CaPdSb (P-6m2) by r2SCAN meta-GGA -> nearest neighbours (Pd–Sb) 2.66 Å, nearest neighbours (Ca–Pd) 3.27 Å